Calculated properties

| Crystal | Case | Method | Remark | Result |
|---|---|---|---|---|
| a-Al2O3 (7.2 OH/nm²) | reaction CHO2* + H2 → HCOOH + H* at a full inhibitor layer of HCOOH (bound by HCOOH + OH* → CHO2* + H2O; 4.5 per nm²), 1.11 nm² supercell, gas pressure 10 Pa | transition-state theory on ωB97M-V//r²SCAN+rVV10 | r2SCAN+rVV10 missed its lab check on layers' densities and losses; one patch of a glass that a learned potential made; the slab has a lower form | activation energy of the reaction from the adsorbed state, from the local Arrhenius slope at 250 °C 1.64 eV; base-10 logarithm of the unimolecular rate constant from the adsorbed state in s⁻¹ at 250 °C -4.8; lg(k_rev/s⁻¹), T = 250 °C 10.4; Ea for desorption of the gaseous product (Arrhenius, 250 °C) 0.85 eV; log10 of the first-order rate constant for desorption of the gaseous product in s⁻¹ at 250 °C 8.9; log10 of the reaction probability at 250 °C -19.2 |
| bare Mo(110) slab | reaction Mo(cht)(CO)3 → Mo(cht)(CO)2* + CO* (Mo(cht)(CO)3 = tricarbonyl(cycloheptatriene)molybdenum), 1.12 nm² supercell, gas pressure 10 Pa | transition-state theory on r²SCAN+rVV10 | this method missed its lab check on sticking probabilities; a higher saddle may lie on the way; the adsorbed molecule has a nearly broken bond | activation energy of the reaction from the adsorbed state, from the local Arrhenius slope at 250 °C 0.45 eV; log10 of the pre-exponential factor for the reaction from the adsorbed state in s⁻¹ at 250 °C 12.4; base-10 logarithm of the unimolecular rate constant from the adsorbed state in s⁻¹ at 250 °C 8.1; log10 of the site-normalized forward reaction rate in s⁻¹ at 250 °C, treating the reaction as irreversible 4.1 |